Simulation summary

Compound & Space group & Functional & E$_f$ [eV per atom] \\
\hline
tetragonal In$_2$CoNi$_9$ & P4/mmm, tetragonal & MACE-MPA-0 (machine-learned potential) & 0.0 \\
Co3Ru & P-6m2 & PET-OMat-S (machine-learned potential) & 0.1 \\